Calculated properties

We ran r²SCAN on CsHg4P2As (P4/mmm, no. 123) and found that its lowest q = 0 optical phonon frequency ν_opt (minus sign if imaginary) is -35.26 cm⁻¹.
When BaCaSr2Au8 (C2/m) is calculated with GGA-PBEsol, the formation enthalpy is -0.66 eV per atom.